When Bi4Cu4S9 in Pnma is calculated with r2SCAN, the formation energy from the elements is -0.35 eV/atom.
When tetragonal SrAu2In6 in P4/mmm is calculated with r2SCAN, the formation energy from the elements is -0.32 eV/atom.